Simulation summary

With rev-vdW-DF2, we obtain for MoHfTeSe<sub>3</sub> (P-3m1, #164) a D<sub>calc</sub> of 7.45 g/cm3, a ΔE vs. competing phases of 60 meV per atom and a total DOS at the Fermi energy of 0.11 per eV per atom.